Computed values

Within HSE06 hybrid DFT, the vanadium tin oxide V3SnO8 [P2, No. 3] (+1.5% biaxial strain in the (100) plane) is found to have a total magnetic moment per atom of 0.25 μB per atom.
the scandium iron telluride Sc5FeTe4 [I4/m, No. 87] (at 0.5 GPa) was studied in DFT (PBEsol), where its total magnetic moment per atom equals 0.05 μB per atom.
intermetallic CoCu3 [Cmcm, No. 63] (spins up-up-down-down) was studied in DFT-LDA, where its total magnetic moment per atom equals 0.00 μB per atom.
Within BEEF-vdW, Co2Al [P63/mmc] is found to have a total magnetic moment per atom of 0.64 μB per atom.
Within r2SCAN meta-GGA, intermetallic LaY2Co4Ga2 [C2/m, No. 12] (+2.25% uniaxial strain along [001]) is found to have a total magnetic moment per atom of 0.57 μB per atom.
the manganese iron indium oxide Mn6FeInO2 [Fm-3m, No. 225] (-3.6% biaxial strain in the (001) plane) was studied in MVS, where its total magnetic moment per atom equals 2.48 μB per atom.
Within rVV10, C2H4N2NiO4 [P2_1/c, No. 14] (remark: not the ground state) is found to have a total magnetic moment per atom of 0.15 μB per atom.
Ba4ZrTaRu2O12 [R-3m, No. 166] was studied in DFT (PBEsol), where its total magnetic moment per atom equals 0.15 μB per atom.
the nickel iron germanide NiFe6Ge6 [Immm, No. 71] was studied in SOGGA, where its total magnetic moment per atom equals 0.76 μB per atom.
intermetallic PtCo3 [Pm-3m, No. 221] (on the lattice of PtCu3) was studied in WC, where its total magnetic moment per atom equals 1.42 μB per atom.
intermetallic Ir3Co4 [R3m, No. 160] (-1% uniaxial strain along [1-100]) was studied in HSEsol, where its total magnetic moment per atom equals 1.21 μB per atom.
intermetallic Ru4IrCo [P3m1, No. 156] was studied in DFT (PBEsol), where its total magnetic moment per atom equals 0.20 μB per atom.
Within r2SCAN meta-GGA, Mn3Pt4Ni [Cmmm] (+2.4% uniaxial strain along [100]) is found to have a total magnetic moment per atom of 0.00 μB per atom.
intermetallic NbMn2Ga [Fm-3m, No. 225] (spins alternating (110) planes) was studied in r2SCAN meta-GGA, where its total magnetic moment per atom equals 0.00 μB per atom.
Fe5CoGa2 [Pbam] was studied in DFT (PBEsol), where its total magnetic moment per atom equals 1.63 μB per atom.
Fe [Fm-3m, No. 225] (+0.5% uniaxial strain along [111]) was studied in r2SCAN meta-GGA (remark: doubtful), where its total magnetic moment per atom equals 2.85 μB per atom. In the lab, unstrained Fe (bcc ferrite (α)) shows a saturation moment per atom of 2.22 μB.
Within DFT-LDA, intermetallic CoCu4In3 [P3m1, No. 156] is found to have a total magnetic moment per atom of 0.21 μB per atom.
intermetallic Ti2WMoCo8 [P3m1, No. 156] (+5.4% shear strain between [0001] and [1-100]) was studied in optPBE-vdW, where its total magnetic moment per atom equals 0.48 μB per atom.
Within HSE06 hybrid DFT, the cadmium gadolinium oxide CdGd3O [R-3m, No. 166] (-1% uniaxial strain along [0001]) is found to have a total magnetic moment per atom of 0.00 μB per atom.
Within HSE06+D3(BJ), the vanadium tin telluride VSn4Te10 [P-3m1, No. 164] (-1% uniaxial strain along [11-20]) is found to have a total magnetic moment per atom of 0.12 μB per atom.
intermetallic FePt5Zn4 [P4/mmm, No. 123] was studied in DFT-LDA, where its total magnetic moment per atom equals 0.33 μB per atom.
Within DFT (PBEsol), intermetallic FePt4Pd [P4/mmm, No. 123] (spins 120° spiral) (remark: doubtful) is found to have a total magnetic moment per atom of 0.01 μB per atom.
Within HSE06 hybrid DFT, CoNi2Ga [P4/mmm] is found to have a total magnetic moment per atom of 0.62 μB per atom.
intermetallic HfFe4Zr [F-43m, No. 216] was studied in HSE06 hybrid DFT, where its total magnetic moment per atom equals 1.33 μB per atom.
intermetallic Ni3Co4 [I4/mmm, No. 139] was studied in r2SCAN meta-GGA, where its total magnetic moment per atom equals 1.35 μB per atom.
Within N12, intermetallic Mn3Pt7 [C2/m, No. 12] is found to have a total magnetic moment per atom of 1.26 μB per atom.
Within r2SCAN meta-GGA, the zirconium chromium gallium carbide ZrCrGaC [P3m1, No. 156] is found to have a total magnetic moment per atom of 0.45 μB per atom.
Fe2CrCSn [P4/mmm, No. 123] was studied in MGGAC, where its total magnetic moment per atom equals 1.19 μB per atom.
Within HSE06 hybrid DFT, C5H10N2NiO8 [P-1, No. 2] (at 4 GPa) is found to have a total magnetic moment per atom of 0.08 μB per atom.
L12 TiCo3 [Pm-3m, No. 221] was studied in v2-sregTM, where its total magnetic moment per atom equals 0.70 μB per atom.
Within HSE06 hybrid DFT, the cadmium iron mercury telluride Cd2FeHgTe4 [Pmm2, No. 25] (+1.5% uniaxial strain along [010]) is found to have a total magnetic moment per atom of 0.00 μB per atom.
C6H18Cr2N12 [R-3, No. 148] was studied in DFT-LDA, where its total magnetic moment per atom equals 0.16 μB per atom.